| Formula | Space group | Case | Functional | Remark | Ionisation energy [eV] | expt. |
|---|---|---|---|---|---|---|
| K$_{6}$O$_{7}$Si$_{2}$(10-2) | P2$_{1}$/c | - | r2SCAN | - | 3.40 | - |
| 1:2 ordered perovskite barium magnesium tantalate(01-12) | - | - | r2SCAN | - | 5.69 | - |
| BaCs$_{4}$I$_{6}$(11-20) | R-3c | - | r2SCAN+rVV10 | - | 5.69 | - |
| BiCuS | Pnma | (210) surface | r2SCAN | - | 4.37 | - |
| cinnabar (mercury sulfide) | - | (10-10) slab | r2SCAN+rVV10 | - | 6.02 | HgS (phase not stated): ionisation energy = 5.9 eV (photoelectric threshold) |
| β-magnesium silicide(111) | - | - | r2SCAN+rVV10 | - | 3.39 | - |
| Au$_{2}$S$_{4}$SnSr(001) | I222 | - | r2SCAN | - | 6.27 | - |
| Tb2CBr2 | R-3m, rhombohedral | (0001) surface plane | r2SCAN+D4 | 4f levels left out | 5.92 | - |
| HfO$_{4}$Sn(100) | Cmmm | - | r2SCAN | - | 7.65 | - |
| HgIn$_{4}$Se$_{3}$(010) | Pmn2$_{1}$ | - | r2SCAN+rVV10 | - | 4.19 | - |
| Al$_{2}$SrTe$_{4}$(100) | P4/nbm | - | r2SCAN+rVV10 | - | 5.87 | - |
| NiAs-type magnesium telluride(11-24) | - | - | r2SCAN+rVV10 | - | 5.28 | - |
| calcium ferrite-type strontium scandate(001) | - | - | PBEsol | - | 5.30 | - |
| Cu$_{4}$P$_{8}$Si(100) | I4$_{1}$/a | - | r2SCAN+rVV10 | - | 4.83 | - |
| LuZn3N3 | P63/mmc | (10-10) surface | r2SCAN | - | 3.99 | - |
| InNaTe$_{2}$(100) | I4/mcm | - | r2SCAN+rVV10 | - | 5.79 | - |
| MgIn$_{2}$S$_{4}$ (magnesium indium sulfide) | R-3m | (0001) slab | r2SCAN+rVV10 | - | 6.07 | - |
| CdInPS | R3m | (11-20) surface | r2SCAN+rVV10 | - | 5.78 | - |
| KO$_{7}$V$_{3}$(001) | Pmmn | - | r2SCAN | - | 3.61 | - |
| O$_{4}$TiV$_{2}$(1-11) | P-1 | - | r2SCAN+U+rVV10 | - | 3.33 | - |
| La2OSeF2 | R-3m | (10-14) surface | r2SCAN | - | 5.20 | - |
| spinel CdLa$_{2}$Se$_{4}$(100) | - | - | r2SCAN+rVV10 | - | 5.53 | - |
| ordered HgTe$_{0.2}$Se$_{0.8}$(001) | I-4m2 | - | r2SCAN | - | 5.32 | - |
| Ni$_{2}$TiO$_{4}$ (nickel orthotitanate) | Fd-3m | (100) slab | r2SCAN+U | - | 6.88 | - |